Calculated properties

formula	symmetry	case	theory	remark	result
Ta5Zr3C8	Cm, #8	neutral antisite Zr on the Ta sublattice (Zr_Ta) (site 3 of 5), relative to the pure elements, supercell of 48 atoms	PBEsol	-	defect formation energy -0.51 eV
Al4Mn2Hf	I4/mmm, #139	-	rVV10	-	total magnetic moment per atom 0.59 Bohr magnetons per atom
ordered Hf0.2Ti0.8C	I4/m, #87	(100) facet, thickness t = 10.3 Å	r²SCAN	-	surface formation energy 2.54 J/m^2
BiY2Te	R-3m, #166	-	PBEsol	without LO-TO splitting	highest optical phonon frequency at Γ 167 cm^-1
Ta2Zr3C5	-	(100)-cut slab, thickness ≈ 14 Å, indexed as {211} in the underlying cubic cell, Al substituted for the outermost Ta	HSE06	-	work function 5.16 eV
Al3In5P3As5	Pm, #6	substitutional Sb on the As site (Sb_As) (site 5 of 5), substitution level 1/10	r²SCAN	-	unit-cell parameter a 7.206 Å; b-axis length 4.161 Å; length of lattice vector c 13.67 Å; mean dopant-site bond length (CN = 4) 2.683 Å; change in average atomic volume 1.563 %
Al3Ni2Mn	P4/mmm, #123	-	MACE-MPA-0 (machine-learned potential)	-	lowest zone-center optical phonon frequency (negative if imaginary) 125.6 cm^-1
CoInF6	R-3, #148	substitutional Pb on the In site (Pb_In), substitution level 1/4	LDA	-	substitutional energy 1.79 eV
Sn2Cu5Sc	P4/mmm, #123	substitutional Hf on the Sc site (Hf_Sc), substitution level 1/4	PBEsol	-	substitutional energy 0.56 eV
SnTaSe2	P-6m2, #187	substitutional Sb on the Sn site (Sb_Sn), substitution level 1/9	PET-OMAD-S (machine-learned potential)	-	substitutional energy 0.30 eV
Ni2CoFe2	R-3m, #166	(10-11) facet, thickness t = 8.6 Å	r²SCAN	-	avg. NN distance rNN 2.388 Å; extent of the slab's atomic coordinates along the surface normal 7.267 Å; shortest interatomic distance 2.357 Å
Al5Zn2Ba	Immm, #71	(100) facet, thickness t = 6.3 Å	HSE06	-	calculated band gap 0.00 eV
CuAg2Au5	I4/mmm, #139	(100) facet, thickness t = 10.0 Å	r²SCAN	-	surface formation energy 1.10 J/m^2
Ti5N2	P-1, #2	neutral Ti vacancy (V_Ti) (site 2 of 3), periodic cell with 28 atoms	r²SCAN	-	density of states within about 0.4 eV of the Fermi energy 0.699 states/eV per atom
Ir5InAl4	P4/mmm	Tl substituting for In, 1 in 4	TM	-	density of states within about 0.4 eV of the Fermi energy 0.224 states/eV per atom
Ga4AlSb5	F222	Se substituting for Sb (site 3 of 3), 1 in 15	r²SCAN	-	density of states within about 0.4 eV of the Fermi energy 0.363 states/eV per atom
CrIn2TeO8	Cmmm, #65	(010) facet, thickness t = 6.9 Å	r²SCAN+rVV10	-	largest on-site spin moment 1.802 μB
V2PtTe6	C2/m, #12	-	r²SCAN+D3(BJ)	-	unit-cell parameter a 13.79 Å; b-axis length 3.848 Å; length of lattice vector c 9.026 Å; density 7.576 g cm⁻³; avg. NN distance rNN 2.666 Å; angle β between the conventional lattice vectors a and c 103.6 deg
In2YBa	P4/mmm, #123	-	r²SCAN+SOC	-	calculated band gap 0.00 eV
SnMg2SiN4	P2221, #17	neutral Si vacancy (V_Si), relative to the pure elements, supercell of 32 atoms	r²SCAN+D3(BJ)	doubtful: it includes the strain energy of another functional's geometry	defect formation energy 11.40 eV
SrGe2O5	P-1	-	LDA	-	formation energy per atom -2.48 eV per atom
Fe4Ni5	I4/mmm	(100) surface, 15.0 Å film	r²SCAN	-	density of states within about 0.2 eV of the Fermi energy 0.868 states/eV per atom; largest on-site spin moment 3.226 μB
AlPt2Mg	I4/mmm, #139	-	vdW-DF-cx	-	calculated band gap 0.00 eV
AuBa2O2Cl	R-3m, #166	-	r²SCAN	-	mean atomic volume 26.0 Å3/atom